First-principles data

Zr2Ni3Ga5 (space group Cmc21), pair: Ga Ni
functional: PET-OMATPES scaled to r2SCAN, in a cluster expansion on structures that the potential relaxed and DFT didn't
disordering temperature by a learned potential's cluster expansion, scaled to DFT: 2150 K
temperature of full disorder by a learned potential's cluster expansion, scaled to DFT: 2200 K
share of antisites at 1000 K by a learned potential's cluster expansion, scaled to DFT: 0.0 %
ordering energy by a learned potential's cluster expansion, scaled to DFT: 160 meV per atom